Formula	Space group	Theory	Result
Cs3Ta6Sn2Sb4	C2/m	r²SCAN+rVV10	theoretical density 8.30 g/cc; crystal binding energy relative to isolated atoms 4.99 eV atom⁻¹; D(EF) 0.295 per eV per atom
Mn2Pd5Pb	C2/m	r2SCAN	calculated VBM–CBM gap 0.00 eV
BaSr3Mn2Ti2O12	Pmmm	r2SCAN	V/N 11.6 Å^3/atom
HfGe(010) slab	Cmcm	r2SCAN	surface energy 1.10 J m⁻²
CaSnF6(001) slab	P2_1/c	r²SCAN+rVV10	electron affinity χ from a semilocal functional 4.26 eV; depth of the valence band maximum below the vacuum level in semilocal DFT 10.65 eV
Li6Ba8Ca2NF23	I4/mmm	r2SCAN	ΔEf -3.63 eV atom⁻¹
MgAl2SnN4	P-42_1c	r2SCAN	modulus of rigidity (G) 92 GPa; elastic modulus 233 GPa
ZrNiAs	Pnma	PBEsol	magnetic moment per atom 0.00 Bohr magnetons per atom